Calculated properties

tetragonal B2IrN2NiY2 (P-4m2, no. 115), neutral B antisite on the Ni site, 32-atom supercell by DFT (LDA) => density of states within about 0.4 eV of the Fermi energy 0.296 states/eV per atom
cubic CSc3Si (Pm-3m, no. 221), In-for-Si substitution, x_In = 25% by DFT-r2SCAN => density of states within about 0.4 eV of the Fermi energy 0.355 states/eV per atom
Zn3In2Ge3N8 (Cmm2) by DFT-HSE06 => density of states within about 0.4 eV of the Fermi energy 0.030 states/eV per atom
orthorhombic IrSiTa (Pnma, no. 62), vanadium-for-Ta substitution, on 1 of 8 sublattice sites by DFT-HSE06 => density of states within about 0.4 eV of the Fermi energy 0.190 states/eV per atom
trigonal Ba3O9Sc2Ta (P-3m1, no. 164), neutral Ba antisite on the Sc site, 30-atom supercell by DFT-PBEsol => density of states within about 0.4 eV of the Fermi energy 0.346 states/eV per atom
hexagonal Pt2Si (P-62m, no. 189), Ge-for-Si substitution (site 1 of 2), x_Ge = 16.7% by BEEF-vdW => density of states within about 0.4 eV of the Fermi energy 0.227 states/eV per atom
tetragonal Ge4La2Ni3Pt (P-4m2, no. 115) by r2SCAN+rVV10 => density of states within about 0.4 eV of the Fermi energy 0.577 states/eV per atom
trigonal Co9CuRu4 (P3m1, no. 156) by DFT-r2SCAN => density of states within about 0.4 eV of the Fermi energy 0.961 states/eV per atom, spin polarization near the Fermi level -24.08 %, maximum local spin moment 1.890 μ_B
Y7RuI12 (R-3) by optB88-vdW => density of states within about 0.4 eV of the Fermi energy 0.488 states/eV per atom
orthorhombic AgCuIn4 (Fmmm, no. 69), Pd-for-Cu substitution, on 1 of 4 sublattice sites by DFT-PBEsol => density of states within about 0.4 eV of the Fermi energy 0.368 states/eV per atom
tetragonal Pd2YZn4 (P42/mnm, no. 136), neutral Pd-site vacancy, 28-atom supercell by HISS => density of states within about 0.4 eV of the Fermi energy 0.304 states/eV per atom
Rh5In6 (Immm), Pb substituting for In (12-fold site), 8.33% Pb by HISS => density of states within about 0.4 eV of the Fermi energy 0.285 states/eV per atom
tetragonal NbRu3 (I4/mmm, no. 139) by MS-B86bl => density of states within about 0.4 eV of the Fermi energy 1.040 states/eV per atom
tetragonal Au4Si3Sr2Zn (P-4m2, no. 115), neutral Sr-site vacancy, 30-atom supercell by r2SCAN+D3(BJ) => density of states within about 0.4 eV of the Fermi energy 0.368 states/eV per atom
tetragonal PW3 (I-42m, no. 121), Se-for-P substitution, x_Se = 12.5% by DFT-r2SCAN => density of states within about 0.4 eV of the Fermi energy 0.587 states/eV per atom
Nb3MoAl2C2 (P3m1), Cr substituting for Nb (site 1 of 3), 1 in 12 by DFT-PBEsol => density of states within about 0.4 eV of the Fermi energy 0.436 states/eV per atom
cubic AgBaPdSr (F-43m, no. 216), Cd-for-Ag substitution, on 1 of 8 sublattice sites by MS-B86bl => density of states within about 0.4 eV of the Fermi energy 0.554 states/eV per atom
tetragonal Co2MgP2 (I4/mmm, no. 139), Ca-for-Mg substitution, on 1 of 5 sublattice sites by DFT-HSE06 => density of states within about 0.4 eV of the Fermi energy 0.396 states/eV per atom
trigonal PPd6Sb2 (P31m, no. 157) by r2SCAN+rVV10 => density of states within about 0.4 eV of the Fermi energy 0.521 states/eV per atom
hexagonal IrRu9 (P-6m2, no. 187), Au-for-Ru substitution (site 3 of 5), x_Au = 11.1% by DFT (LDA) (remark: doubtful: the average over energy may be far from the value at the Fermi level itself, and can even change the other way) => density of states within about 0.4 eV of the Fermi energy 0.851 states/eV per atom
hexagonal B4FeNb (P6/mmm, no. 191), neutral interstitial O atom, 24-atom supercell by DFT-HSE06 => density of states within about 0.4 eV of the Fermi energy 0.187 states/eV per atom
D022 Pt3V, Ir-for-vanadium substitution, x_Ir = 20% by rev-vdW-DF2 => density of states within about 0.4 eV of the Fermi energy 0.950 states/eV per atom, spin polarization near the Fermi level 10.11 %, net spin magnetization integrated over the cell 1.234 μ_B, maximum local spin moment 0.352 μ_B
tetragonal CaIr2Si2Sr (P4mm, no. 99) by DFT-r2SCAN => density of states within about 0.4 eV of the Fermi energy 0.442 states/eV per atom
monoclinic As4CaY2Zr (P2/m, no. 10), neutral Ca antisite on the Zr site, 32-atom supercell by SOGGA => density of states within about 0.4 eV of the Fermi energy 0.287 states/eV per atom
Ba2Sr3InGa5 (P-6m2), Y substituting for Sr (14-fold site), 1 in 12 by DFT-HSE06 => density of states within about 0.4 eV of the Fermi energy 0.484 states/eV per atom
pyrochlore Ca2O7Ru2 by DFT-r2SCAN (remark: doubtful: the cells may be in different spin or electronic states, so their differences needn't come from the stated change) => density of states within about 0.4 eV of the Fermi energy 0.645 states/eV per atom
monoclinic GeS3Sc6Se2 (C2/m, no. 12), neutral Sc interstitial, 36-atom supercell by DFT-PBEsol => density of states within about 0.4 eV of the Fermi energy 0.490 states/eV per atom
BaYMnS4 (P21/m), neutral Mn-on-Y antisite, 28-atom cell by BEEF-vdW => density of states within about 0.4 eV of the Fermi energy 0.296 states/eV per atom, spin polarization near the Fermi level 97.82 %, net spin magnetization integrated over the cell 20 μ_B, maximum local spin moment 4.161 μ_B
trigonal Co5Pd (P-3m1, no. 164) by BLYP => density of states within about 0.4 eV of the Fermi energy 1.005 states/eV per atom, spin polarization near the Fermi level -51.06 %, maximum local spin moment 1.724 μ_B
tetragonal Ag2AuIn (I4/mmm, no. 139), neutral Au-site vacancy, 36-atom supercell by r2SCAN+SOC => density of states within about 0.4 eV of the Fermi energy 0.292 states/eV per atom
orthorhombic GeSiTi (Fdd2, no. 43), neutral Ge-site vacancy, 36-atom supercell by DFT-r2SCAN => density of states within about 0.4 eV of the Fermi energy 0.427 states/eV per atom
tetragonal Ca2GaPt7Si3 (I-4m2, no. 119), La-for-Ca substitution, on 1 of 4 sublattice sites by HISS => density of states within about 0.4 eV of the Fermi energy 0.242 states/eV per atom